Crystal  System  Functional  Remark  Interatomic distance between bonded Ru and H atoms [Å]  Shortest Ru–Ru bond length [Å]  Longest Ru–Ru bond [Å]
clean Ru(0001) surface  surface Ru atom (bonded to H and 9 Ru; level with the adsorbate-free surface's top heavy atom; one of 2 alike) beside the adsorbed product of the step NMe2* → MeN=CH2* + H* (earlier: NMe2 is adsorbed alone), coverage 0.99 × 10¹⁴ cm⁻²  r2SCAN+rVV10  the product may have lower forms  1.91  2.57  2.74